Simulation summary

compound & theory & remark & hole barrier from the first layer into the second [eV] \\
\hline
AlN/AlGaN (Al content 37.5%) heterojunction on GaN(0001) & HSE06 + spin-orbit coupling & this method failed a lab check: barrier for holes & -0.255 \\